Computed values

Ru/Rh(100) (single adatom) by RPBE (remark: the same calculation in r2SCAN+rVV10 missed its lab check on metal adatoms; functionals disagree on its spin) → E_ad, free-atom reference (negative for exothermic adsorption) -4.716 eV
isolated Cu adatom on the bare InP(110) surface by HSE06+D3(BJ)//r²SCAN+rVV10 (remark: the same calculation in r2SCAN+rVV10 missed its lab check on metal adatoms) → E_ad, free-atom reference (negative for exothermic adsorption) -2.173 eV
Mo/Pt(111) (single adatom) by DFT (PBEsol) (remark: the same calculation in r2SCAN+rVV10 missed its lab check on metal adatoms) → E_ad, free-atom reference (negative for exothermic adsorption) -5.442 eV
single Mo adatom on a coherently strained Co bilayer on a substrate of Cu(111) by DFT (PBEsol) (remark: the same calculation in r2SCAN+rVV10 missed its lab check on metal adatoms; the added element's arrangement is assumed) → E_ad, free-atom reference (negative for exothermic adsorption) -5.034 eV
single Pt adatom on monolayer MoS2 by HSE06+D3(BJ)//r²SCAN+rVV10 (remark: the same calculation in r2SCAN+rVV10 missed its lab check on metal adatoms) → E_ad, free-atom reference (negative for exothermic adsorption) -2.999 eV
single Ru adatom on Co(0001) with 0.25 ML Al substituted into the top layer by r²SCAN+rVV10 (remark: this method missed its lab check on metal adatoms; the added element's arrangement is assumed) → E_ad, free-atom reference (negative for exothermic adsorption) -4.995 eV
single Ru adatom on W(110) with 0.25 ML Sb substituted into the top layer by DFT (PBEsol) (remark: the same calculation in r2SCAN+rVV10 missed its lab check on metal adatoms; the adatom is metastable, as it's lower once it enters or rearranges the surface; the adatom is partly embedded, or the surface buckles under it; the added element's arrangement is assumed) → E_ad, free-atom reference (negative for exothermic adsorption) -6.725 eV
single F_ad on clean NiSi(010) (standard Pnma setting, b shorter than a and c) by r²SCAN+rVV10 (remark: not checked against measurements; probably depends on the cell's size; the thin slab distorts; the surface is metastable, as it has a lower form) → E_ad, free-atom reference (negative for exothermic adsorption) -5.542 eV
Cu/Al(110) (single adatom) by RPBE (remark: the same calculation in r2SCAN+rVV10 missed its lab check on metal adatoms; the adatom is metastable, as it's lower once it enters or rearranges the surface) → E_ad, free-atom reference (negative for exothermic adsorption) -3.191 eV
a single Cu adatom on Mo(110) with W in a quarter of its top layer by RPBE (remark: the same calculation in r2SCAN+rVV10 missed its lab check on metal adatoms; the added element's arrangement is assumed) → E_ad, free-atom reference (negative for exothermic adsorption) -2.990 eV
single Cu adatom on Ta(110) with 0.25 ML Pt substituted into the top layer by r²SCAN+rVV10 (remark: this method missed its lab check on metal adatoms; the added element's arrangement is assumed) → E_ad, free-atom reference (negative for exothermic adsorption) -3.891 eV
a single Cu adatom on one layer of pseudomorphic Co on Ru(0001) by DFT (PBEsol) (remark: the same calculation in r2SCAN+rVV10 missed its lab check on metal adatoms; the added element's arrangement is assumed) → E_ad, free-atom reference (negative for exothermic adsorption) -3.481 eV
adsorbed Cu monomer on Si(100)-(2×1) with one H at each end of every surface dimer by HSE06+D3(BJ)//r²SCAN+rVV10 (remark: the same calculation in r2SCAN+rVV10 missed its lab check on metal adatoms; the adatom is metastable, as it's lower once it enters or rearranges the surface; may depend on the cell and k-mesh) → E_ad, free-atom reference (negative for exothermic adsorption) -1.191 eV
a single Fe adatom on Fe(100) by RPBE (remark: the same calculation in r2SCAN+rVV10 missed its lab check on metal adatoms) → E_ad, free-atom reference (negative for exothermic adsorption) -3.780 eV
single Ni atom adsorbed on Ni(110) by r²SCAN+rVV10 (remark: this method missed its lab check on metal adatoms) → E_ad, free-atom reference (negative for exothermic adsorption) -4.171 eV
single Cu atom adsorbed on monolayer 1T-HfS2 by HSE06+D3(BJ)//r²SCAN+rVV10 (remark: the same calculation in r2SCAN+rVV10 missed its lab check on metal adatoms; the program warned about an electronic state; may depend on the cell and k-mesh) → E_ad, free-atom reference (negative for exothermic adsorption) -2.435 eV